Computed values

With r²SCAN+rVV10, we obtain for polar Pca2₁ ZrO₂ containing Lu on 6.25% of cation sites together with compensating O-site vacancies on 1.56% of O sites ((001) film at 0% biaxial strain, one quasi-random Zr30Lu2O63 cell) a mean Born effective charge of Lu of 3.87 e, a mean Born effective charge of Zr of 5.34 e and a mean Born effective charge of O of -2.67 e.
Calculations on Lu-doped m-Hf₀.₅Zr₀.₅O₂ (P21/c), 6.25 cat% Lu, with 1.56% compensating O vacancies (clamped to the polar phase's (111) plane at 0% biaxial strain, in its own lowest orientation, one quasi-random Hf15Zr15Lu2O63 cell) with r²SCAN+rVV10 (remark: the monoclinic phase is strongly distorted) yield a mean Born effective charge of Lu of 3.84 e, a mean Born effective charge of Hf of 5.20 e, a mean Born effective charge of Zr of 5.28 e and a mean Born effective charge of O of -2.62 e.
With r²SCAN+rVV10, we obtain for Lu/Nb co-doped tetragonal ZrO₂ (P42/nmc) with 3.12% Lu and 3.12% Nb on the cation sites (stress-free, one quasi-random Zr30LuNbO64 cell) a mean Born effective charge of Lu of 3.98 e, a mean Born effective charge of Zr of 5.46 e, a mean Born effective charge of Nb of 6.09 e and a mean Born effective charge of O of -2.72 e.
Calculations on polar Pca2₁ Hf₀.₅Zr₀.₅O₂ containing Lu on 18.8% of cation sites together with compensating O-site vacancies on 4.69% of O sites (stress-free, one quasi-random Hf13Zr13Lu6O61 cell) with r²SCAN+rVV10 (remark: the polar phase is strongly distorted) yield a mean Born effective charge of Lu of 3.87 e, a mean Born effective charge of Hf of 5.13 e, a mean Born effective charge of Zr of 5.23 e and a mean Born effective charge of O of -2.59 e.
With r²SCAN+rVV10, we obtain for (Lu, Nb) co-doped monoclinic HfO₂ (P21/c) with 12.5% Lu and 12.5% Nb on the cation sites (stress-free, one quasi-random Hf24Lu4Nb4O64 cell) a mean Born effective charge of Lu of 3.84 e, a mean Born effective charge of Hf of 5.20 e, a mean Born effective charge of Nb of 6.19 e and a mean Born effective charge of O of -2.58 e.
With r²SCAN+rVV10, we obtain for monoclinic (P21/c) ZrO2 with Lu on 6.25% of the cation sites and compensating vacancies on 1.56% of the O sites (stress-free, one quasi-random Zr30Lu2O63 cell) a mean Born effective charge of Lu of 3.82 e, a mean Born effective charge of Zr of 5.27 e and a mean Born effective charge of O of -2.63 e.
Calculations on (Lu, Nb) co-doped monoclinic ZrO₂ (P21/c) with 12.5% Lu and 12.5% Nb on the cation sites (stress-free, one quasi-random Zr24Lu4Nb4O64 cell) with r²SCAN+rVV10 yield a mean Born effective charge of Lu of 3.87 e, a mean Born effective charge of Zr of 5.34 e, a mean Born effective charge of Nb of 6.30 e and a mean Born effective charge of O of -2.64 e.